Computed values

Within rev-vdW-DF2, the band of the bend of OH bonded to Si (the lower in wavenumber of 2 such; one mode per cell) at the reacting site after the step O-Ru(EtCp)* + N2H4 → O-Ru(NHNH2)* + EtCpH (earlier: Ru(EtCp)(dmpd) binds at O-H and loses dmpd as Hdmpd; dmpd = 2,4-dimethylpentadienyl) on α-cristobalite SiO2(101) with 4.9 single silanols per nm² (1.6 nm² cell) (remark: such values missed their lab check in r2SCAN+rVV10; the product may have lower forms) is found to have a harmonic wavenumber of 1046 cm-1.
The band of the Hf-O stretch of O bonded to Hf and Ta (mixed with the antisymmetric Hf-O stretch of O bonded to three Hf and Ta; one mode per cell) at the reacting site after the step O-H* + TaCl5 → O-TaCl4* + HCl on hydroxylated (-111)-oriented monoclinic HfO2 surface with 2.3 × 10¹⁴ terminal and 2.3 × 10¹⁴ bridging OH per cm² (1.3 nm² surface cell) was studied in rev-vdW-DF2 (remark: such values missed their lab check in r2SCAN+rVV10; the product may have lower forms), where its harmonic wavenumber equals 531 cm-1.